Simulation summary

According to GGA-PBEsol, Sc3GaSe4Te2 [C2] has a mean Sc–neighbor distance (6 nearest neighbors) of 2.743 Å and a mean Ga–neighbor distance (6 nearest neighbors) of 2.683 Å. According to r²SCAN, Ca4YScSe6 [C2/m] has a mean Sc–neighbor distance (6 nearest neighbors) of 2.826 Å and a mean Y–neighbor distance (6 nearest neighbors) of 2.901 Å. According to r²SCAN, ScBiO3 [C2/m] has a mean Sc–neighbor distance (6 nearest neighbors) of 2.121 Å. At the r²SCAN level, Cs3La2ScS6 [Cm] shows a mean Sc–neighbor distance (6 nearest neighbors) of 2.675 Å and a mean La–neighbor distance (6 nearest neighbors) of 2.907 Å. At the GGA-PBEsol level, Sc2AlIn3Se6 [Cm] shows a mean Sc–neighbor distance (6 nearest neighbors) of 2.692 Å and a mean Al–neighbor distance (6 nearest neighbors) of 2.585 Å. According to r²SCAN, Sc2GaCu3O6 [C2/m] has a mean Sc–neighbor distance (6 nearest neighbors) of 2.121 Å and a mean Ga–neighbor distance (6 nearest neighbors) of 2.006 Å. At the r²SCAN level, wolframite-type ScTaO4 shows a mean Sc–neighbor distance (6 nearest neighbors) of 2.123 Å.